Simulation summary

VSi2 [Fddd], -1% biaxial strain in the (100) plane
functional: AM05
DOS within ~0.2 eV of EF: 0.504 states/eV per atom
energy difference ΔE with respect to the unstrained lattice: 3.698 meV/atom
average in-plane normal stress (+ tensile, − compressive): -4.851 GPa